Computed values

KFeSe2 [C2/c, monoclinic]
functional: PBE
remark: not the ground state
minimum interatomic distance: 2.332 Å

AlPO4 [P21]
functional: PBEsol
minimum interatomic distance: 1.527 Å

GeSiO4 [P21/c]
functional: PBE
minimum interatomic distance: 1.775 Å

CSi2 [C2/m, monoclinic]
functional: PBE
minimum interatomic distance: 1.566 Å

Ga3AlN3P [Cm, monoclinic]
functional: r2SCAN
minimum interatomic distance: 1.967 Å

Li2Au5 [C2/m, monoclinic]
functional: PBEsol
minimum interatomic distance: 2.723 Å

Ti3MoSi2C6 [C2, monoclinic]
functional: r2SCAN
minimum interatomic distance: 1.890 Å

Hf6CN5 [C2/m, monoclinic]
functional: r2SCAN
minimum interatomic distance: 2.226 Å